First-principles data

crystal, space group, case, functional, remark, axial ¹⁹⁵Pt hyperfine coupling b (A∥ = a + 2b) [MHz]
diamond cubic Si, Fd-3m, "Pt on Si's site next to interstitial O, charge -1, spin 1/2, about Cs symmetry, nucleus: Pt with 4 Si at 2.29 to 2.34 Å, part of the defect and with the most spin", DD-PBE0 on HSE06 geometries, "transition-metal guests' couplings missed their lab check; sensitive to the k-mesh; rough, as it's sensitive to the k-mesh; the orbital term is left out, and may be large", 249